With r²SCAN+rVV10, we obtain for amorphous Ge27Se50Te23 (remark: a learned potential made the glass; this method failed its lab check; its conductivities tend to be low) a Allen-Feldman thermal conductivity at 300 K of 0.131 W/(m K) and a thermal diffusivity at 300 K of 0.107 mm²/s. With r²SCAN+rVV10, we obtain for a-Lu40O60 (at.%) (remark: a learned potential made the glass; this method failed its lab check; its conductivities tend to be low) a Allen-Feldman thermal conductivity at 300 K of 0.726 W/(m K) and a thermal diffusivity at 300 K of 0.307 mm²/s. Calculations on a-(Ta2O5)0.538(TiO2)0.462 with r²SCAN+rVV10 (remark: a learned potential made the glass; this method failed its lab check; its conductivities tend to be low) yield a Allen-Feldman thermal conductivity at 300 K of 0.741 W/(m K) and a thermal diffusivity at 300 K of 0.322 mm²/s. Calculations on a-B37H30N25C8 (2.038 g/cc) with r²SCAN+rVV10 (remark: a learned potential made the glass; this method failed its lab check; its conductivities tend to be low) yield a Allen-Feldman thermal conductivity at 300 K of 1.18 W/(m K) and a thermal diffusivity at 300 K of 0.556 mm²/s. With r²SCAN+rVV10, we obtain for a-Ge17Si15As8Se60 (remark: a learned potential made the glass; this method failed its lab check; its conductivities tend to be low) a Allen-Feldman thermal conductivity at 300 K of 0.156 W/(m K) and a thermal diffusivity at 300 K of 0.122 mm²/s. Calculations on amorphous As49Ge19S32 with r²SCAN+rVV10 (remark: a learned potential made the glass; this method failed its lab check; its conductivities tend to be low) yield a Allen-Feldman thermal conductivity at 300 K of 0.178 W/(m K) and a thermal diffusivity at 300 K of 0.119 mm²/s. With r²SCAN+rVV10, we obtain for a-(HfO2)0.919(La2O3)0.081 (remark: a learned potential made the glass; this method failed its lab check; its conductivities tend to be low) a Allen-Feldman thermal conductivity at 300 K of 0.827 W/(m K) and a thermal diffusivity at 300 K of 0.335 mm²/s. With r²SCAN+rVV10, we obtain for a-(B2O3)0.521(P2O5)0.188(CaO)0.291 (remark: a learned potential made the glass; this method failed its lab check; its conductivities tend to be low) a Allen-Feldman thermal conductivity at 300 K of 0.670 W/(m K) and a thermal diffusivity at 300 K of 0.347 mm²/s. With r²SCAN+rVV10, we obtain for amorphous C82Si18 at 2.931 g/cm³ (remark: a learned potential made the glass; this method failed its lab check; its conductivities tend to be low) a Allen-Feldman thermal conductivity at 300 K of 1.46 W/(m K) and a thermal diffusivity at 300 K of 0.687 mm²/s. With r²SCAN+rVV10, we obtain for a-(La2O3)0.527(HfO2)0.397(ZrO2)0.076 (remark: a learned potential made the glass; this method failed its lab check; its conductivities tend to be low) a Allen-Feldman thermal conductivity at 300 K of 0.737 W/(m K) and a thermal diffusivity at 300 K of 0.335 mm²/s. Calculations on a-(HfO2)0.348(ZrO2)0.27(MgO)0.258(Al2O3)0.124 with r²SCAN+rVV10 (remark: a learned potential made the glass; this method failed its lab check; its conductivities tend to be low) yield a Allen-Feldman thermal conductivity at 300 K of 0.942 W/(m K) and a thermal diffusivity at 300 K of 0.371 mm²/s. With r²SCAN+rVV10, we obtain for a-(Ta2O5)0.6(TiO2)0.4 (remark: a learned potential made the glass; this method failed its lab check; its conductivities tend to be low) a Allen-Feldman thermal conductivity at 300 K of 0.762 W/(m K) and a thermal diffusivity at 300 K of 0.331 mm²/s. Calculations on amorphous Si60H40 at 2.170 g/cm³ with r²SCAN+rVV10 (remark: a learned potential made the glass; this method failed its lab check; its conductivities tend to be low) yield a Allen-Feldman thermal conductivity at 300 K of 0.590 W/(m K) and a thermal diffusivity at 300 K of 0.308 mm²/s. Calculations on a-As50Te16Se34 with r²SCAN+rVV10 (remark: a learned potential made the glass; this method failed its lab check; its conductivities tend to be low) yield a Allen-Feldman thermal conductivity at 300 K of 0.142 W/(m K) and a thermal diffusivity at 300 K of 0.106 mm²/s. Calculations on a-Si33Se67 with r²SCAN+rVV10 (remark: a learned potential made the glass; this method failed its lab check; its conductivities tend to be low) yield a Allen-Feldman thermal conductivity at 300 K of 0.170 W/(m K) and a thermal diffusivity at 300 K of 0.147 mm²/s. Calculations on a-(Ta2O5)0.426(Sc2O3)0.213(HfO2)0.279(SiO2)0.082 with r²SCAN+rVV10 (remark: a learned potential made the glass; this method failed its lab check; its conductivities tend to be low) yield a Allen-Feldman thermal conductivity at 300 K of 0.786 W/(m K) and a thermal diffusivity at 300 K of 0.328 mm²/s.